Simulation summary

| crystal | space group | method | remark | result |
|---|---|---|---|---|
| gadolinium(II) iodide | No. 194 | r2SCAN+rVV10 | - | heat of formation -1.53 eV per atom |
| La₄ScN₄ | No. 87 | DFT (r2SCAN) | the magnetic order is undecided | maximum atomic magnetic moment μ_max 0.02 Bohr magnetons; J_s 0.04 T; absolute spin polarisation at the Fermi level 23 % |